Simulation summary

Q: What does rev-vdW-DF2//r2SCAN+rVV10 give for the etch step (*Ge)2(*GeF)GeF + HCl(g) → (*Ge)2GeClF + *GeHF (HCl breaking the Ge-Ge dimer bond) on Ge(100)-(2×1), with one F on each dimer atom (1.28 nm² cell) (remark: not checked against measurements)?
A: The adsorption energy before reaction (negative if bound) is -0.31 eV and the reaction energy (from the separated reactants to the product) is -0.91 eV.